Simulation summary

| compound | space group | system | functional | band-edge margin for H₂ production at pH 7 with the DD-RSH-CAM functional [eV] | E(O₂/H₂O) − E_VBM at pH 7 from DD-RSH-CAM [eV] | limiting driving force for water splitting at pH 7 (DD-RSH-CAM) [eV] |
|---|---|---|---|---|---|---|
| WIr₂O₆ | Pna2₁ | (110) face, against: water | band alignment in DD-RSH-CAM (as a correction to r2SCAN) | -0.53 | 0.49 | -0.53 |